Computed values

formula; symmetry; theory; energy of formation [eV/atom]
Pb3TeSe2; P-3m1, trigonal; vdW-DF3-opt2; -0.49
cesium erbium cadmium telluride (CsErCdTe3); Cmcm, orthorhombic; r2SCAN+rVV10; -1.29
Sr4Pd3Ge; Amm2; r2SCAN meta-GGA; -0.61
magnesium cadmium sulfide (Mg5CdS6); P31m, trigonal; r2SCAN meta-GGA; -1.51